Simulation summary

| Formula | Symmetry | System | Functional | Result |
|---|---|---|---|---|
| β-K2SO4-type CoRb2Cl4(001) surface | - | Rb termination above 2 Cl, pattern: 2 of 2 that end so | r²SCAN+U+rVV10 | local magnetic moment of the topmost Co atoms 2.56 μ_B |
| monoclinic CoSrF5(11-2) surface | C2/c, No. 15 | F termination above F, F and Sr | r²SCAN+U | local magnetic moment of the topmost Co atoms 3.08 μ_B |
| GdVO4 | I41/a | (110) surface, ending in half a plane of O over half a plane of O and GdV | r²SCAN | local magnetic moment of the topmost Gd atoms 6.83 μ_B |
| crednerite (MnCuO2) | - | (31-1) surface plane, MnCuO2 termination above MnCuO2 | r²SCAN+U | local magnetic moment of the topmost Mn atoms 3.30 μ_B |